Computed values

When an O vacancy near the interface of SiO2 on strain-relaxed Si0.25Ge0.75(001) (SiO2 (amorphous), 5.6 Å in from interface 2, site with silicon coordination 2, μ_e at the Si0.25Ge0.75 valence band top, energy referred to O2 molecules) is calculated with HSE06 (remark: one site in one model; not checked against measurements), the formation energy of the defect with charge q = 0 is 5.53 eV. When interstitial H near the interface of pseudomorphic Al0.25Ga0.75As on GaAs(001) (5.7 Å into the GaAs from interface 1, bonded to 1 As + 1 Ga at charge +1, bonded to 1 Ga at charge -1) is calculated with HSE06 (remark: one site in one model; a metastable level; this method missed its lab check), the ε(+1/0) − E_VBM, GaAs is 1.24 eV, the energy from the +1/0 defect transition level up to the GaAs CBM is 0.01 eV, the ε(+1/0) − E_VBM, Al0.25Ga0.75As is 1.38 eV and the energy from the +1/0 defect transition level up to the Al0.25Ga0.75As CBM is 0.19 eV.